Computed values

NiMg3 in Pm-3m
functional: r2SCAN meta-GGA
near-Fermi-level density of states (DOS, window half-width ≈ 0.2 eV): 0.409 states/eV per atom
average Fermi velocity: 7.687 10⁵ m/s
modulus of rigidity (Hill average): 31.88 GPa
aggregate Young's modulus Y (VRH): 81.76 GPa
elastic stiffness coefficient c11: 78.46 GPa
elastic stiffness coefficient c12: 54.62 GPa

Co2Al in P63/mmc
functional: SCAN
near-Fermi-level density of states (DOS, window half-width ≈ 0.2 eV): 0.720 states/eV per atom
spin polarisation of the electronic states near the Fermi level: -52.77 %
max. atomic spin moment m_s: 1.809 μ_B

PtIrNi in P3m1
functional: vdW-DF-C09
near-Fermi-level density of states (DOS, window half-width ≈ 0.2 eV): 1.789 states/eV per atom
spin polarisation of the electronic states near the Fermi level: -7.07 %
max. atomic spin moment m_s: 0.552 μ_B

Ti2MnIn in P4/mmm, at 4 GPa
functional: DFT (PBEsol)
near-Fermi-level density of states (DOS, window half-width ≈ 0.2 eV): 0.465 states/eV per atom
average Fermi velocity: 2.533 10⁵ m/s

FeCo3Ge in Cmcm
functional: HSE06 hybrid DFT
near-Fermi-level density of states (DOS, window half-width ≈ 0.2 eV): 0.143 states/eV per atom
spin polarisation of the electronic states near the Fermi level: 54.79 %
max. atomic spin moment m_s: 3.256 μ_B

V3Te4 in C2/m, +1.5% [100]/[010] shear strain
functional: DFT (PBEsol)
near-Fermi-level density of states (DOS, window half-width ≈ 0.2 eV): 0.746 states/eV per atom
spin polarisation of the electronic states near the Fermi level: 10.69 %
max. atomic spin moment m_s: 1.687 μ_B
E_strained − E_unstrained: 0.791 meV atom⁻¹
τ_shear: 0.812 GPa

NpPt2Ge2 in I4/mmm
functional: MGGAC
remark: not the ground state
near-Fermi-level density of states (DOS, window half-width ≈ 0.2 eV): 0.650 states/eV per atom
spin polarisation of the electronic states near the Fermi level: -3.69 %
max. atomic spin moment m_s: 3.906 μ_B

Ir3Ni in P4/mmm, in the unit cell of Pt3Ni
functional: WC
near-Fermi-level density of states (DOS, window half-width ≈ 0.2 eV): 1.296 states/eV per atom
average Fermi velocity: 3.656 10⁵ m/s

Sc4RhCu2In in R-3m, external pressure of 16 GPa
functional: SG4
near-Fermi-level density of states (DOS, window half-width ≈ 0.2 eV): 0.634 states/eV per atom

AlW4 in I4/m
functional: MS-B86bl
near-Fermi-level density of states (DOS, window half-width ≈ 0.2 eV): 0.478 states/eV per atom

Al2Ga2N3As in P3m1, -3.6% strain applied along the [0001] axis
functional: HSE06 hybrid DFT
near-Fermi-level density of states (DOS, window half-width ≈ 0.2 eV): 0.048 states/eV per atom

B2 RhTi in Pm-3m
functional: r2SCAN+SOC
near-Fermi-level density of states (DOS, window half-width ≈ 0.2 eV): 1.357 states/eV per atom

Nb4C3P in R-3m
functional: TM
near-Fermi-level density of states (DOS, window half-width ≈ 0.2 eV): 0.423 states/eV per atom

Fe6In2N in P4/mmm
functional: DFT-LDA
near-Fermi-level density of states (DOS, window half-width ≈ 0.2 eV): 0.856 states/eV per atom
spin polarisation of the electronic states near the Fermi level: -49.37 %
max. atomic spin moment m_s: 2.165 μ_B

ScIr2In in Fm-3m
functional: optB88-vdW
near-Fermi-level density of states (DOS, window half-width ≈ 0.2 eV): 0.266 states/eV per atom
average Fermi velocity: 3.787 10⁵ m/s

IrFeZn6 in Pmm2
functional: optB86b-vdW
remark: not the ground state
near-Fermi-level density of states (DOS, window half-width ≈ 0.2 eV): 0.571 states/eV per atom
spin polarisation of the electronic states near the Fermi level: -40.53 %
max. atomic spin moment m_s: 2.035 μ_B